First-principles data

At the r2SCAN+rVV10 level, Ta(NtBu)(NEt2)3 adsorbed on bare GaAs(110) (coverage 0.55 per nm², intact) shows a deformation energy of the substrate of 0.59 eV, an E(adsorbate in adsorbed geometry) − E(relaxed free adsorbate) of 0.82 eV, an adsorbate-surface interaction energy E_int at the adsorbed geometry of -2.88 eV and a nonlocal dispersion component of E_ads of -1.05 eV.
According to r2SCAN+rVV10, HNMe2 adsorbed on GaN(10-10), with one OH on each top Ga and one H on each top N (coverage 1.01 per nm², intact) has a deformation energy of the substrate of 0.15 eV, an E(adsorbate in adsorbed geometry) − E(relaxed free adsorbate) of 0.01 eV, an adsorbate-surface interaction energy E_int at the adsorbed geometry of -0.86 eV and a nonlocal dispersion component of E_ads of -0.20 eV.
At the r2SCAN+rVV10 level, SiH2I2 on an a-Al2O3 slab with a surface density of 7.2 F per nm² (coverage 0.90 per nm², intact) (remark: one small patch, and a learned potential made the glass; the surface is metastable, as it has a lower form) shows a deformation energy of the substrate of 0.16 eV, an E(adsorbate in adsorbed geometry) − E(relaxed free adsorbate) of 0.03 eV, an adsorbate-surface interaction energy E_int at the adsorbed geometry of -1.02 eV, a nonlocal dispersion component of E_ads of -0.36 eV, a zero-point vibrational energy difference upon adsorption of 0.02 eV and a highest harmonic ν̃ of the adsorbate of 2306 cm⁻¹.
At the r2SCAN+rVV10 level, Zr(NEtMe)4 adsorbed on bare rutile TiO2(110) (coverage 0.65 per nm², intact) (remark: partly dissociated, with a bond stretched by over 18%; at best metastable, as a reacted form is lower in r2SCAN+rVV10; a bond of the surface opens) shows a deformation energy of the substrate of 1.76 eV, an E(adsorbate in adsorbed geometry) − E(relaxed free adsorbate) of 2.23 eV, an adsorbate-surface interaction energy E_int at the adsorbed geometry of -5.81 eV and a nonlocal dispersion component of E_ads of -1.12 eV.